DFT results

## InAlCO (P3m1, trigonal), under biaxial strain of -1.2% in the (0001) plane
LAK results
remark: doubtful: the average over energy may be far from the value at the Fermi level itself, and can even change the other way
N(E) within ~0.2 eV of EF: 0.084 states/eV per atom

## rubidium copper vanadium nitride (RbCuVN2) (P-4m2, tetragonal)
vdW-DF-cx results
N(E) within ~0.2 eV of EF: 0.373 states/eV per atom
spin polarization around the Fermi energy: 62.79 %
largest local magnetic moment (spin contribution): 0.955 Bohr magnetons

## Pd3Ni3GeSi2 (Pm, monoclinic), uniaxial ε_[100] = +3%, ε⊥ = 0
DFT (PBEsol) results
N(E) within ~0.2 eV of EF: 0.255 states/eV per atom
energy relative to the unstrained structure: 8.919 meV per atom
stress along the uniaxial loading direction (positive for tension): 7.157 GPa

## ordered NbVGe0.5Si0.5 (P4mm, tetragonal)
r2SCAN meta-GGA results
N(E) within ~0.2 eV of EF: 0.497 states/eV per atom

## ordered TiSi0.5Ge0.5 (Pmmm, orthorhombic), 5 GPa
DFT (PBE) results
N(E) within ~0.2 eV of EF: 0.576 states/eV per atom

## MoReS2Se2 (P-6m2, hexagonal)
optB86b-vdW results
N(E) within ~0.2 eV of EF: 0.396 states/eV per atom

## VPtS4 (P2/m)
rev-vdW-DF2 results
N(E) within ~0.2 eV of EF: 0.416 states/eV per atom
spin polarization around the Fermi energy: 80.08 %
largest local magnetic moment (spin contribution): 1.100 Bohr magnetons

## ordered InP0.5As0.5 (R-3m, rhombohedral)
PBE+D2 results
N(E) within ~0.2 eV of EF: 0.560 states/eV per atom
mean Fermi speed: 6.689 10⁵ m/s

## intermetallic TaCoCuAl (Pmm2, orthorhombic)
r2SCAN meta-GGA results
N(E) within ~0.2 eV of EF: 0.582 states/eV per atom
mean Fermi speed: 3.644 10⁵ m/s

## CuCoSeTe, 2D sheet
rSCAN results
N(E) within ~0.2 eV of EF: 0.576 states/eV per atom
spin polarization around the Fermi energy: -46.07 %
largest local magnetic moment (spin contribution): 2.082 Bohr magnetons

## ordered Ta0.5Nb0.5C (P3m1, trigonal), in the unit cell of TaNbN2
revPBE results
N(E) within ~0.2 eV of EF: 0.697 states/eV per atom

## L12 Fe3Ga (Pm-3m, cubic)
AM05 results
N(E) within ~0.2 eV of EF: 0.482 states/eV per atom
mean Fermi speed: 2.810 10⁵ m/s
spin polarization around the Fermi energy: -29.58 %
largest local magnetic moment (spin contribution): 2.335 Bohr magnetons
observed: Fe3Ga (Fm-3m): ordered moment = 1.5 μB (for Fe, 298 K, site A)